NH<sub>2</sub>/NH-terminated amorphous Si<sub>3</sub>N<sub>4</sub> (4.3 NH<sub>2</sub>/nm², 4.3 NH/nm²), reaction C5H9O2* + H* → tBuCOOH at a full inhibitor layer of pivalic acid (bound by tBuCOOH + NH2* → C5H9O2* + NH3; 3.4 per nm²), 1.16 nm² cell by r2SCAN+rVV10 (remark: this method missed its lab check on layers' densities and losses; its edge-sharing tetrahedra may be unusually reactive; one patch of a glass that a learned potential made; the slab has a lower form) => ΔE<sub>rxn</sub> (adsorbed products) 1.65 eV, reaction energy with products at infinite separation 3.91 eV, energy cost of desorbing the volatile by-product 2.25 eV